{"formula": "GaIn3Se2Te2", "case": "two-dimensional structure", "xc": "r²SCAN", "E_f [eV atom⁻¹]": -0.53}
{"formula": "AlLaOSe2", "sg": "C2/m", "xc": "mBEEF", "remark": "doubtful: it includes the strain energy of another functional's geometry", "E_f [eV atom⁻¹]": -2.19}
{"formula": "Ga5AlAs2Sb4", "sg": "Pm", "xc": "PBEsol+D3", "remark": "doubtful: it includes the strain energy of another functional's geometry", "E_f [eV atom⁻¹]": -0.18}
{"formula": "AgHg2Pd4Ta2", "sg": "C2/m", "xc": "vdW-DF", "remark": "doubtful: it includes the strain energy of another functional's geometry", "E_f [eV atom⁻¹]": -0.04}